Experimentally, PtSi (Pnma) has a band gap of 0 eV (B31, a metal, no gap). According to r2SCAN+SOC, orthorhombic PtSi in Pnma has a calculated E_g of 0.00 eV.
According to MACE-MPA-0 (machine-learned potential), Ca2ZrSnP4 in P2/m has a formation enthalpy of -0.83 eV per atom.
According to HSE06 hybrid DFT, Zn incorporated on the Cu sublattice (site 1 of 4) in trigonal Mg3ZrCu8 in P3m1 (1 of 24 replaced) has an energy of substitution of -0.22 eV.
According to BEEF-vdW, In incorporated on the Sn sublattice in tetragonal TiSnTe4 in I-4 (1 of 5 replaced) (remark: doubtful: it includes the strain energy of another functional's geometry) has an energy of substitution of 0.10 eV.
According to PET-MAD-S 1.6 (machine-learned potential), tetragonal Li2RaSnSe4 in I-42m has a G_VRH of 14.34 GPa, a VRH Young's modulus of 38.08 GPa, an elastic stiffness c11 of 57.10 GPa, an elastic stiffness c12 of 26.99 GPa, an elastic stiffness c13 of 28.90 GPa and an elastic stiffness c33 of 48.55 GPa.
At the DFT (PBEsol) level, a neutral missing In atom (site 1 of 3) in tetragonal Au2In3Sn in P-4m2 (24-atom host supercell, chemical potentials taken from the elemental phases) (remark: doubtful) shows an E_form of 0.77 eV.
According to r2SCAN meta-GGA, W substituting for Ca in cubic antiperovskite Ca3GeO in Pm-3m (1 in 24) has an a of 4.677 angstrom, an avg. dopant–NN distance (2 neighbors) of 2.214 angstrom and a relative variation of the volume per atom of -1.782 %.
At the SOGGA11 level, Ge incorporated on the P sublattice in trigonal In4N2PAs in P3m1 (1 of 4 replaced) shows a near-Fermi-level density of states (DOS, window half-width ≈ 0.4 eV) of 0.146 states/eV per atom.
At the HSE06 hybrid DFT level, As incorporated on the Bi sublattice in rhombohedral Na2InBiI6 in R3 (1 of 4 replaced) shows a calculated width of the largest electronic gap close to E_F of 1.955 eV and a calculated gap between the highest occupied and lowest unoccupied levels of 1.955 eV.
At the r2SCAN+D3(BJ) level, a neutral W antisite on the Ta site (site 2 of 2) in orthorhombic Ta2NbWS8 in Pmm2 (24-atom host supercell, chemical potentials taken from the elemental phases) shows an E_form of 0.90 eV.
According to DFT (PBEsol), a neutral Te-on-Mo antisite (site 2 of 2) in WMo2VTe8 in P1 (24-atom cell) has a near-Fermi-level density of states (DOS, window half-width ≈ 0.4 eV) of 0.299 states/eV per atom, a spin polarization around the Fermi energy of 3.77 %, a total spin moment per cell of 1.225 Bohr magnetons and a highest spin magnetic moment among all atomic sites of 1.605 Bohr magnetons.
At the HSE06 hybrid DFT level, Pd incorporated on the Fe sublattice (4-fold site) in orthorhombic Fe5B2Si in Fmmm (1 of 20 replaced) shows a near-Fermi-level density of states (DOS, window half-width ≈ 0.4 eV) of 0.279 states/eV per atom, a spin polarization around the Fermi energy of -26.12 %, a total spin moment per cell of 50.28 Bohr magnetons and a highest spin magnetic moment among all atomic sites of 2.959 Bohr magnetons.
At the r2SCAN meta-GGA level, beta-Tm2Si2O7 (remark: not the ground state) shows a calculated E_g of 1.42 eV.
At the DFT (PBEsol) level, tetragonal Ag3Pt4 in I4/mmm shows a calculated E_g of 0.00 eV.
At the r2SCAN meta-GGA level, Hg incorporated on the Al sublattice in sodalite-type Ca4Al6O13 (1 of 12 replaced) shows an a of 8.797 angstrom, an avg. dopant–NN distance (4 neighbors) of 2.185 angstrom and a relative variation of the volume per atom of -0.408 %.
According to r2SCAN meta-GGA, Hf4GeSi in P4/mcc (remark: doubtful) has a near-Fermi-level density of states (DOS, window half-width ≈ 0.4 eV) of 0.362 states/eV per atom.
At the r2SCAN meta-GGA level, the (110) surface of Ba2Sr8Mg in C2/m (6.1 Å film) shows a work function of 2.41 eV.
At the r2SCAN meta-GGA level, trigonal Sr6Rh2Ag in P-31m shows an a of 7.471 angstrom and a unit cell dimension c of 7.243 angstrom.
At the MACE-MPA-0 (machine-learned potential) level, a (11-20) slab of rhombohedral HfZrCu6 in R-3 (7.4-Å-thick slab) shows a surface energy per unit area of 1.49 J/m².
At the HSE06 hybrid DFT level, NaLa2TlSeS3 in Pm shows a calculated E_g of 2.27 eV.
According to r2SCAN+D3(BJ), a sheet of ZrNbSe4 in P2/m (1 layer) has a formation enthalpy of -1.13 eV per atom.
At the DFT (PBEsol) level, Ca substituting for Pt (4-fold site) in Pt2Si in P31m (1 in 18) shows an energy of substitution of 0.45 eV.
According to HSE06 hybrid DFT, a (110) slab of L21 VRu2Ga (6.3-Å-thick slab) has a calculated E_g of 0.00 eV.
At the HSEsol level, a neutral Li vacancy in Li2InAlSe4 in I-42m (40-atom cell) shows a calculated width of the largest electronic gap close to E_F of 1.994 eV, a calculated gap between the highest occupied and lowest unoccupied levels of 0.000 eV, a total spin moment per cell of 1 Bohr magnetons and a highest spin magnetic moment among all atomic sites of 0.132 Bohr magnetons.